Calculated properties

Within r²SCAN, Hf substituting for Ni in NiAl2O4 (space group I41/amd) (1 in 4) is found to have a spin polarization near the Fermi level of -99.90 % and a total spin moment per cell of 4 μB.